DFT results

| compound | space group | system | functional | remark | result |
|---|---|---|---|---|---|
| amorphous In-Ga oxide (In:Ga = 1:2) | - | In atom (bonded to 6 O; to 5 O without the defect; 3.44 Å from the defect) at an O vacancy holding one H (charge +1; as H on metal; the missing O was bonded to 3 Ga; nearest metals Ga at 1.9 Å, Ga at 1.9 Å, Ga at 2.6 Å, In at 3.2 Å and Ga at 3.3 Å) | DFT-r2SCAN | such values missed their lab check, which had only other elements; a learned potential made the glass | ¹¹⁵In nuclear quadrupole coupling constant (C_Q) -148 MHz; asymmetry η<sub>Q</sub> of the quadrupole coupling tensor 0.65 |
| InGaZnO<sub>4</sub> | #10 | Zn antisite on the Ga site next to a Li substitutional on Zn, Ga and Zn ordered in rows, charge +1, spin 3/2, about C1 symmetry, nucleus: In with 6 O at 2.15 to 2.24 Å, 4.45 Å from the atom with the most spin | DFT-HSE06 | - | e²Qq/h of ¹¹⁵In 187 MHz; asymmetry of the EFG tensor 0.51; spin-up minus spin-down electron count in the atom's Voronoi cell -0.001 electrons; s-orbital spin population in the atom's PAW sphere -0.002 electrons; d contribution to the site's PAW-sphere spin magnetisation 0.001 electrons |
| amorphous InGaZnO_x (In/Ga/Zn molar ratio 1/2/1) | - | O atom (bonded to 1 In, 2 Ga and 1 Zn; 3.29 Å from the defect) at an O vacancy (charge +2; the missing O was bonded to 2 In, 1 Ga and 1 Zn; nearest metals In at 2.3 Å, In at 2.5 Å, Ga at 2.5 Å, Zn at 2.5 Å and In at 3.3 Å) | DFT-r2SCAN | such values missed their lab check; a learned potential made the glass | ¹⁷O quadrupole coupling C_Q (eQV_zz/h) -2.64 MHz; asymmetry η<sub>Q</sub> of the quadrupole coupling tensor 0.41 |
| clean Si<sub>0.5</sub>Ge<sub>0.5</sub>(100)-p(2×2) surface with buckled dimers | - | one impact of a neutral 50 eV Ar atom, incident at 30° from the normal, on a line that passes 1.60 Å from Ge 1.5 Å below the top and 0.75 Å from Ge 2.9 Å below the top, slab at 0 K, depths below the host's highest atom, negative above it | r²SCAN molecular dynamics | one trajectory, not a mean | distance between the projectile and the closest atom at time 0.8 fs 3.80 Å; distance between the projectile and the closest atom at time 5 fs 3.39 Å; distance between the projectile and the closest atom at time 9.2 fs 3.07 Å; distance between the projectile and the closest atom at time 13.4 fs 2.70 Å; distance between the projectile and the closest atom at time 17.7 fs 2.22 Å; distance between the projectile and the closest atom at time 22 fs 1.88 Å |